Computed values

Compound	Symmetry	Functional	Result
cubic Nb-Ru-Au compound Nb6RuAu	Pm-3, cubic	r2SCAN	interband ε2 (3 eV) 19; interband ε2 (5 eV) 11
tetragonal Ce-Fe-Bi compound Ce4FeBi2	I4/mmm, tetragonal	r²SCAN+rVV10	interband ε2 (3 eV) 16; interband ε2 (5 eV) 11
tetragonal Sr-Pd-Ga-Sn compound Sr2Pd4GaSn3	P-4m2, tetragonal	r2SCAN	interband ε2 (0.5 eV) 75; interband ε2 (0.75 eV) 50; interband ε2 (1 eV) 31; interband ε2 (1.25 eV) 21; interband ε2 (1.5 eV) 18; interband ε2 (2 eV) 8.2
monoclinic strontium bismuth antimonide (SrBiSb)	P21/m, monoclinic	r²SCAN+rVV10	interband ε2 (3 eV) 11; interband ε2 (5 eV) 6.9